I4/mmm TaNi₂ (001)/Pm3̄m KZnF₃ (100), fit 2; r²SCAN+rVV10 (remark: this method failed a lab check: work of separation); W_sep 1.05 J m⁻²
Ga2 Ge1 Te1 (I4̄2d); r²SCAN; density ρ 5.32 g cm⁻³; E_hull (compound itself excluded from the hull) -19 meV atom⁻¹; crystal binding energy relative to isolated atoms 3.20 eV atom⁻¹
P4₂/mnm NiF₂ (110)/Pn3̄m SiC₂N₄ (110) stack; r²SCAN+rVV10 with HSE06 band edges; valence band offset (film relative to the substrate) 0.197 eV; conduction band offset (film relative to the substrate) 0.623 eV
Pm3̄m NiAl (110)/I4̄2d AgGaTe₂ (110); r²SCAN+rVV10 (remark: this method failed a lab check: work of separation); W_sep 1.24 J m⁻²
monolayer PbI2 on CoSi2(111); r²SCAN+rVV10; Wad (unrelaxed) 0.246 J m⁻²; monolayer–substrate separation 3.38 Å; contact work function 5.21 eV; vacuum level change (sheet-covered minus bare surface) -0.355 eV
Pnma GdGaO₃ (100)/F4̄3m ZnS (110); r²SCAN+rVV10; W_sep 1.28 J m⁻²; shortest distance across the interface 2.01 Å; interfacial dipole energy -1.08 eV
Fm3̄m Co₂FeAl (110)/F4̄3m CdS (110); r²SCAN+rVV10 (remark: this method failed a lab check: work of separation); W_sep 1.69 J m⁻²
P6₃/mmc BN (0001)/R3̄m Bi₂Te₂Se (0001) stack; r²SCAN+rVV10 with HSE06 band edges; valence band offset (film relative to the substrate) -1.38 eV; conduction band offset (film relative to the substrate) 3.84 eV
Os(0001) on NbN(001) (rock salt structure); r²SCAN+rVV10; W_sep 3.54 J m⁻²; work of adhesion (capped at twice the metal surface energy) 3.54 J m⁻²; θc 91.6 deg; equilibrium interfacial distance d0 2.27 Å
Co2 In4 Sc5 (Pbam); r²SCAN; density ρ 6.13 g cm⁻³; E_hull (compound itself excluded from the hull) 2 meV atom⁻¹; crystal binding energy relative to isolated atoms 4.05 eV atom⁻¹; total density of states (TDOS) at EF 0.48 per eV per atom
Cmcm AgCuS(010) on F-43m GaAs(100); r²SCAN+rVV10 with HSE06 band edges; valence band offset (film relative to the substrate) -0.394 eV; conduction band offset (film relative to the substrate) -0.572 eV
Pm3̄m TbMg (110) contact to Fm3̄m CaF₂ (110); r²SCAN+rVV10 with HSE06 band edges (remark: this method failed a lab check: a barrier's change between two metals on one substrate; 4f levels left out); Schottky barrier to the conduction band 1.49 eV; Schottky barrier to the valence band 8.00 eV
P6̄m2 WC (112̄0)/Pnma SrCO₃ (001), fit 3; r²SCAN+rVV10; shortest distance across the interface 2.22 Å; interfacial dipole energy 4.12 eV
Pnma Co₂Si (100)/R3̄m YOF (011̄2); r²SCAN+rVV10 (remark: this method failed a lab check: work of separation); W_sep 1.92 J m⁻²
I4₁/amd Sn (110)/Fm3̄m YB₁₂ (110), fit 3; r²SCAN+rVV10; W_sep 2.18 J m⁻²; shortest distance across the interface 2.34 Å; contact potential difference V_CPD 0.989 eV
Pnma CaSnO₃ (001)/F4̄3m ZnSe (110) stack; r²SCAN+rVV10 with HSE06 band edges; valence band offset (film relative to the substrate) -2.22 eV; conduction band offset (film relative to the substrate) -0.354 eV
zinc-blende ZnSe (F-43m); HSE; calculated smallest valence-to-conduction band separation at the same k-point 2.42 eV; calculated E_gap with SO coupling 2.28 eV; vs experiment: band gap = 2.7 eV (p-type), band gap = 2.69 eV
Im-3m Na(110) on P2/c Lu2WO6(001); r²SCAN+rVV10 with HSE06 band edges (remark: this method failed a lab check: a barrier's change between two metals on one substrate); Schottky barrier to the conduction band 0.403 eV; Schottky barrier to the valence band 4.34 eV
Pm3̄m HoTl (100) contact to Amm2 BaTiO₃ (100); r²SCAN+rVV10 with HSE06 band edges (remark: this method failed a lab check: a barrier's change between two metals on one substrate; 4f levels left out); Schottky barrier to the conduction band 0.159 eV; Schottky barrier to the valence band 3.36 eV
P6₃/mmc Ti (0001)/P4̄m2 AlInAs₂ (100) [zincblende (110)]; r²SCAN+rVV10 (remark: this method failed a lab check: work of separation); W_sep 2.63 J m⁻²
P4mm PbTiO3(100) on P-4m2 AlGaAs2(100) [zincblende (110)], fit 2; r²SCAN+rVV10 with HSE06 band edges; valence band offset (film relative to the substrate) -1.85 eV; conduction band offset (film relative to the substrate) -0.745 eV
Pm-3m SrHg(100) on Pm-3n Nb3Au(100); r²SCAN+rVV10; W_sep 2.36 J m⁻²; shortest distance across the interface 2.68 Å; contact potential difference V_CPD -0.750 eV
F4̄3m CdSe (110)/P4̄m2 InGaSb₂ (100) [zincblende (110)] stack; r²SCAN+rVV10 with HSE06 band edges; valence band offset (film relative to the substrate) -1.40 eV; conduction band offset (film relative to the substrate) -0.119 eV
P63mc InN(10-10) on P2/c GdTaO4(001); r²SCAN+rVV10; W_sep 1.68 J m⁻²; shortest distance across the interface 2.13 Å; interfacial dipole energy -0.0160 eV
P4/nmm BaZrN2(001) on P63/mmc MoSe2(0001); r²SCAN+rVV10 with HSE06 band edges; valence band offset (film relative to the substrate) 0.784 eV; conduction band offset (film relative to the substrate) 1.37 eV
PtSeTe/PtSe₂ heterobilayer; r²SCAN+rVV10; binding energy Eb 15.1 meV Å⁻²; interlayer distance d 3.58 Å; interface dipole potential step -0.198 eV
C2/c LuNbO₄ (010)/P6₃mc CdS (112̄0); r²SCAN+rVV10; W_sep 0.543 J m⁻²; shortest distance across the interface 2.37 Å; interfacial dipole energy 0.0528 eV
junction between Ge and Sn₀.₁₂₅Si₀.₈₇₅, coherently strained to (001)-oriented Si; HSE06+SOC; conduction band offset (second layer relative to the first layer) -0.422 eV; valence band offset (first layer relative to the second layer) 0.567 eV; calculated band gap Eg of the first layer 0.455 eV; calculated band gap Eg of the second layer 0.600 eV
P1̄ Te₃SeO₈ (001)/F4̄3m ErAuSn (110); r²SCAN+rVV10; W_sep 1.05 J m⁻²; shortest distance across the interface 2.08 Å; interfacial dipole energy 0.559 eV
HfZr on amorphous ZrO2; r²SCAN with HSE06 band edges (remark: a learned potential made the glass; doubtful); Schottky barrier to the valence band 4.19 eV
F-43m GaP(110) on Fd-3m Ge(110); r²SCAN+rVV10; W_sep 2.23 J m⁻²; shortest distance across the interface 2.37 Å; interfacial dipole energy 0.00933 eV
Ag(001) on Li3PO4(110) (lithiophosphate structure); r²SCAN+rVV10 with HSE06 band edges; Schottky barrier to the conduction band 4.61 eV